{"formula": "triclinic In2IBr", "sg": "No. 2", "xc": "LDA", "lowest optical phonon at the zone centre (negative if imaginary) [cm⁻¹]": 17.88}
{"formula": "Ba2AgCuSb2", "sg": "P-6m2", "case": "on the lattice of Ba2AgCuAs2", "xc": "HSE06", "lowest optical phonon at the zone centre (negative if imaginary) [cm⁻¹]": 52.27}
{"formula": "orthorhombic Li2PbSSe2", "sg": "No. 36", "xc": "PBE0-1/3", "lowest optical phonon at the zone centre (negative if imaginary) [cm⁻¹]": 42.49}
{"formula": "ZnSnSb2", "sg": "I-42d", "xc": "r²SCAN", "lowest optical phonon at the zone centre (negative if imaginary) [cm⁻¹]": 49.09}
{"formula": "trigonal CsGeSb", "sg": "No. 156", "xc": "PET-MAD-S 1.6+D3(BJ) (machine-learned potential)", "lowest optical phonon at the zone centre (negative if imaginary) [cm⁻¹]": 61.08}
{"formula": "MgCd3SeTe3", "sg": "Pm", "xc": "GGA-PBEsol", "lowest optical phonon at the zone centre (negative if imaginary) [cm⁻¹]": 27.58}
{"formula": "MgCrTeO6", "sg": "P312", "xc": "HSEsol", "lowest optical phonon at the zone centre (negative if imaginary) [cm⁻¹]": -351.7}
{"formula": "monoclinic Ba3MoO6", "sg": "No. 12", "case": "biaxially strained by +2% in the (010) plane, cell otherwise fixed", "xc": "r2SCAN+D3(BJ)", "lowest optical phonon at the zone centre (negative if imaginary) [cm⁻¹]": 69.17, "mean electronic relative permittivity": 4.419, "long-wavelength refractive index (mean over directions)": 2.102}
{"formula": "rhombohedral trititanium tetranitride", "sg": "No. 166", "xc": "GGA-PBEsol", "lowest optical phonon at the zone centre (negative if imaginary) [cm⁻¹]": -45.82}
{"formula": "trigonal MoCdInF6", "sg": "No. 149", "xc": "PET-OMat-S (machine-learned potential)", "lowest optical phonon at the zone centre (negative if imaginary) [cm⁻¹]": 58.21}
{"formula": "HgGa7", "sg": "Fm-3m", "xc": "PET-OMat-S (machine-learned potential)", "lowest optical phonon at the zone centre (negative if imaginary) [cm⁻¹]": 24.69}
{"formula": "trigonal Al3N2As", "sg": "No. 156", "xc": "GGA-PBEsol", "lowest optical phonon at the zone centre (negative if imaginary) [cm⁻¹]": 85.53}